Simulation summary

formula; system; method; remark; result
a-InGaZnO (In:Ga:Zn = 1:1:4); "Zn atom (bonded to 4 O; 3.61 Å from the defect) at an O vacancy (charge 0; the missing O was bonded to 1 In, 1 Ga and 2 Zn; nearest metals Ga at 1.6 Å, Zn at 1.7 Å, In at 2.4 Å, Zn at 2.6 Å and Zn at 3.3 Å)"; LAK on r2SCAN geometries; "such values missed their lab check; a learned potential made the glass"; quadrupole coupling C_Q of ⁶⁷Zn 14.8 MHz
amorphous In-Ga-Zn oxide (In:Ga:Zn = 1:3:2); Zn atom (bonded to 4 O at 1.90 to 2.04 Å), defect-free, quenched sample 5; r²SCAN; "such values missed their lab check; a learned potential made the glass; the sign means little, as η is near 1"; "quadrupole coupling C_Q of ⁶⁷Zn 20.6 MHz; field-gradient asymmetry η 0.97"
amorphous In-Ga-Zn oxide (In:Ga:Zn = 1:3:6); "Zn atom (bonded to 4 O; 3.00 Å from the defect) at an O vacancy (charge 0; the missing O was bonded to 1 In and 2 Zn; nearest metals Zn at 1.6 Å, Zn at 1.7 Å, In at 1.9 Å, Zn at 3.0 Å and Zn at 3.0 Å)"; HSE06 on r2SCAN geometries; "such values missed their lab check; a learned potential made the glass"; quadrupole coupling C_Q of ⁶⁷Zn -17.0 MHz
a-InGaZnO (In:Ga:Zn = 5:1:6); Zn atom (bonded to 4 O at 2.01 to 2.08 Å), quenched sample no. 2, free of defects; r²SCAN; "such values missed their lab check; a learned potential made the glass"; "quadrupole coupling C_Q of ⁶⁷Zn 21.6 MHz; field-gradient asymmetry η 0.26"
amorphous oxide of In and Zn in the atomic ratio 1:1; "Zn atom (bonded to 4 O; 3.23 Å from the defect) at an O vacancy holding one H (charge -1; as H on metal; the missing O was bonded to 2 In and 1 Zn; nearest metals In at 1.6 Å, In at 1.8 Å, Zn at 2.3 Å, In at 3.2 Å and In at 3.3 Å)"; LAK on r2SCAN geometries; "such values missed their lab check; a learned potential made the glass; the structure isn't a minimum in HSE06; it may ionize in a larger cell; metals trap two of the electrons, and in HSE06 such forms are almost never as stable as charge +1"; quadrupole coupling C_Q of ⁶⁷Zn 30.0 MHz
amorphous oxide of In and Zn in the atomic ratio 1:3; "Zn atom (bonded to 4 O; to 5 O without the defect; 3.93 Å from the defect) at an O vacancy holding one H (charge -1; as H on metal; the missing O was bonded to 1 In and 3 Zn; nearest metals In at 1.4 Å, Zn at 1.8 Å, Zn at 2.1 Å, Zn at 2.7 Å and Zn at 3.3 Å)"; HSE06 on r2SCAN geometries; "such values missed their lab check; a learned potential made the glass; it may ionize in a larger cell; metals trap two of the electrons, and in HSE06 such forms are almost never as stable as charge +1; the sign means little, as η is near 1"; quadrupole coupling C_Q of ⁶⁷Zn -17.8 MHz
amorphous oxide of Ga and Zn in the atomic ratio 5:1; "Zn atom (bonded to 4 O; 3.23 Å from the defect) at an O vacancy holding one H (charge +1; as H on metal; the missing O was bonded to 3 Ga; nearest metals Ga at 1.8 Å, Ga at 2.0 Å, Ga at 2.0 Å, Zn at 3.2 Å and Ga at 3.4 Å)"; r²SCAN; "such values missed their lab check; a learned potential made the glass; includes a lasting rearrangement of the glass"; "quadrupole coupling C_Q of ⁶⁷Zn 18.3 MHz; field-gradient asymmetry η 0.85"
a-InGaZnO (In:Ga:Zn = 4:2:3); "Zn atom (bonded to 4 O; 2.54 Å from the defect) at interstitial H (charge -1; as a hydroxyl; nearest metals In at 2.3 Å, Zn at 2.5 Å, In at 2.6 Å, Zn at 2.8 Å and In at 2.9 Å)"; r²SCAN; "such values missed their lab check; a learned potential made the glass; metals trap two of the electrons, and in HSE06 such forms are almost never as stable as charge +1; includes a lasting rearrangement of the glass"; "quadrupole coupling C_Q of ⁶⁷Zn 13.9 MHz; field-gradient asymmetry η 0.42"
a-InGaZnO4 at a low density of 5.53 g/cm³; "Zn atom (bonded to 4 O; 3.69 Å from the defect) at an O vacancy (charge +2; the missing O was bonded to 2 In and 1 Ga; nearest metals In at 2.1 Å, In at 2.5 Å, Ga at 2.6 Å, Ga at 3.2 Å and Zn at 3.6 Å)"; LAK on r2SCAN geometries; "such values missed their lab check; a learned potential made the glass; includes a lasting rearrangement of the glass"; quadrupole coupling C_Q of ⁶⁷Zn 28.1 MHz
a-InGaZnO (In:Ga:Zn = 1:1:2); Zn atom (bonded to 4 O at 1.95 to 2.08 Å), quenched sample no. 5, free of defects; LAK on r2SCAN geometries; "such values missed their lab check; a learned potential made the glass"; quadrupole coupling C_Q of ⁶⁷Zn -20.6 MHz
a-InGaZnO (In:Ga:Zn = 2:1:3); Zn atom (bonded to 4 O at 1.91 to 2.08 Å), quenched sample no. 1, free of defects; r²SCAN; "such values missed their lab check; a learned potential made the glass"; "quadrupole coupling C_Q of ⁶⁷Zn -17.9 MHz; field-gradient asymmetry η 0.61"
amorphous oxide of Ga and Zn in the atomic ratio 1:2; "Zn atom (neighbours O at 1.91, 1.91 and 2.03 Å; H at 1.71 Å; nearest metal Zn at 2.61 Å; 1.71 Å from the defect) at an O vacancy holding two H (charge 0; as two H on metals; the missing O was bonded to 1 Ga and 3 Zn; nearest metals Zn at 1.6 Å, Ga at 1.9 Å, Zn at 1.9 Å, Zn at 3.0 Å and Zn at 3.2 Å)"; r²SCAN; "such values missed their lab check; a learned potential made the glass"; "quadrupole coupling C_Q of ⁶⁷Zn 21.0 MHz; field-gradient asymmetry η 0.42"